Calculated properties

PbGe4 (I-4m2, No. 119), +3.6% (001) biaxial strain, out-of-plane dimension fixed / PBEsol / density of states within about 0.2 eV of the Fermi energy 0.159 states/eV per atom / E(ε) − E(0) 23.77 meV per atom / average of the two in-plane principal stresses (tension taken as positive) 3.703 GPa
NiCo3GeSi3 (R3, No. 146), pressure: 7.5 GPa / PBE / density of states within about 0.2 eV of the Fermi energy 0.387 states/eV per atom
NbGaC2 (P-3m1, No. 164), same cell size and shape as NbSiC2 / rev-vdW-DF2 / density of states within about 0.2 eV of the Fermi energy 0.193 states/eV per atom
Lu6AuCd (Pm-3, No. 200), pressure: 2 GPa / PBE / density of states within about 0.2 eV of the Fermi energy 1.168 states/eV per atom
B31 nickel monosilicide, -1% (001) biaxial strain / PBEsol / density of states within about 0.2 eV of the Fermi energy 0.252 states/eV per atom / E(ε) − E(0) 2.366 meV per atom / average of the two in-plane principal stresses (tension taken as positive) -3.219 GPa
MnP-type nickel germanide, +1% (001) biaxial strain / WC / density of states within about 0.2 eV of the Fermi energy 0.303 states/eV per atom
NiAs-type molybdenum mononitride, +0.5% (0001) biaxial strain / LDA (VWN) / density of states within about 0.2 eV of the Fermi energy 0.486 states/eV per atom / mean carrier speed at the Fermi energy 6.832 10⁵ m/s
Ti2Zr3Al (R32, No. 155) / PBEsol / density of states within about 0.2 eV of the Fermi energy 1.101 states/eV per atom
SnWTe4 (P-6m2, No. 187), -3% (0001) biaxial strain / rev-vdW-DF2 / density of states within about 0.2 eV of the Fermi energy 0.422 states/eV per atom / average of the two in-plane principal stresses (tension taken as positive) -2.148 GPa
WTi3Si3Ge (Pm), +1.2% biaxial strain in the (001) plane / PBE / density of states within about 0.2 eV of the Fermi energy 0.577 states/eV per atom / E(ε) − E(0) 2.755 meV per atom / average of the two in-plane principal stresses (tension taken as positive) 2.236 GPa
Pb2MgSn2Te5 (P4mm, No. 99), same cell size and shape as Pb2CdSn2Te5 / PBEsol (remark: doubtful) / density of states within about 0.2 eV of the Fermi energy 0.289 states/eV per atom
GeSi2C2 (R3m, No. 160), pressure: 0.5 GPa / rev-vdW-DF2 / density of states within about 0.2 eV of the Fermi energy 0.225 states/eV per atom
Ga3AlN2As2 (P3m1, No. 156) / LDA (VWN) / density of states within about 0.2 eV of the Fermi energy 0.128 states/eV per atom
lanthanum monosulfide (Fm-3m, No. 225), same cell size and shape as YS / PW91 / density of states within about 0.2 eV of the Fermi energy 0.452 states/eV per atom / mean carrier speed at the Fermi energy 8.423 10⁵ m/s
Sn2CGe (Pmn21), at 3 GPa / PBE / density of states within about 0.2 eV of the Fermi energy 0.086 states/eV per atom
Ga2AsSb (Pmm2) / LDA (remark: doubtful) / density of states within about 0.2 eV of the Fermi energy 0.354 states/eV per atom / mean carrier speed at the Fermi energy 10.51 10⁵ m/s